Calculated properties

| compound | symmetry | system | method | remark | result | experiment |
|---|---|---|---|---|---|---|
| Pb5SeTe4 | No. 139 | (110) slab, 12.8 Å film | GGA-PBE | - | theoretical smallest direct gap 0.937 eV | - |
| H4MgMnO4 | - | two-dimensional crystal | GGA-PBEsol | not the ground state | out-of-plane distance between the outermost atoms 4.040 Å; a-axis length 3.211 Å; lattice parameter b 5.584 Å; average distance from Mg to its 6 nearest neighbors 2.098 Å; average distance from Mn to its 6 nearest neighbors 2.163 Å | - |
| cubic AlN | No. 216 | (110) slab, 6.2 Å film | r²SCAN | - | VBM depth below vacuum 5.91 eV | AlN (P63mc): ionisation energy = 9.5 eV (air-exposed epitaxial film, unchanged after sputter and anneal, synchrotron ARUPS) |
| PbSnSe2 | No. 129 | - | GGA-PBE | - | a-axis length 4.327 Å; lattice parameter c 12.31 Å; calculated density 6.973 g cm⁻³; average nearest-neighbor distance ⟨dNN⟩ 3.006 Å; shortest interatomic contact 2.951 Å | - |